Computed values

crystal; symmetry; method; heat of formation [eV per atom]; observed
Tl4Ta2S11; #2; HSE06, corrected for spin-orbit coupling; -0.61; -
pyrite-type RhSe2; #205; HSEsol; -0.57; -
aragonite-type SrCO3; -; DFT-r2SCAN; -2.46; formation enthalpy = -1220.1 kJ/mol (298 K)
corundum-type Mg4Ta2O9; P-3c1; MS2; -2.90; -
CsTmCdTe3; Cmcm; B3LYP; -1.29; -
Pd3P2S8; #164; r²SCAN-L; -0.37; -
MoI2; Cmce; DFT-r2SCAN; -0.46; formation enthalpy = -105 kJ/mol
cotunnite-type SrH2; Pnma; HSEsol; -0.65; formation enthalpy = -43 kcal/mol (298 K)